First-principles data

r2SCAN with HSE06 band edges run on Ca2BiVO6 (Cmc21) (remark: only lower bounds) finished: n-type pinning energy below the conduction band minimum = 0.93 eV
r2SCAN with HSE06 band edges run on KNbS2 (P63/mmc), Cl on S's site, in the growth that favours it most finished: E_form (EF at midgap) = 2.75 eV
DFT-r2SCAN run on verbeekite (PdSe2), neutral V_{Se}, Se-rich limit finished: unrelaxed defect formation energy = 2.28 eV, change in total magnetization = 0.0 Bohr magnetons
r2SCAN+U run on Ni2GaSbO6 (R3), (11-20) surface plane, O-terminated, with O and O beneath, from the bulk band edges finished: VBM depth below vacuum = 7.88 eV
DFT-r2SCAN run on Heusler Co2FeSi, dilute P solute (remark: it replaces Si) finished: dissolution energy at saturation = 0.75 eV, solute misfit volume = 0.2 Å³ per solute atom, solute magnetic moment = 0.1 Bohr magnetons
DFT-HSE06 run on β-Si3N4, interstitial Zr diffusion, charge state +2, unpaired electrons: 2 finished: migration barrier Em in the [0 0 1] direction = 0.78 eV
DFT-r2SCAN run on DyMgIn (P-62m), (0001) surface plane, Mg3In2-terminated, with Dy3In beneath finished: electron work function = 3.88 eV
DFT-r2SCAN run on Mn5SiB2 (I4/mcm), neutral B vacancy, B-rich finished: unrelaxed defect formation energy = 2.21 eV, change in total magnetization = -0.3 Bohr magnetons